Calculated properties

formula & symmetry & functional & formation energy per atom [eV atom⁻¹] \\
\hline
CmPS$_{3}$ & #11 & r²SCAN+rVV10 & -1.26 \\
BaCdSe$_{2}$ & #62 & r²SCAN+rVV10 & -1.56 \\
RaI2 & Fm-3m & r2SCAN meta-GGA & -2.05 \\
CaZr$_{2}$S$_{3}$ & #194 & r2SCAN meta-GGA & -1.97 \\